DFT results

Compound  Space group  Case  Theory  Remark  Energy of substitution [eV]
Sr3SbO6  R-3  Y substituting for Sr (site 1 of 2), 1 in 12  TM  doubtful: it includes the strain energy of another functional's geometry  -4.67
Nb4VRu  #123  Pt_Ru center, 1-in-4 replacement  AM05  doubtful: it includes the strain energy of another functional's geometry  -0.13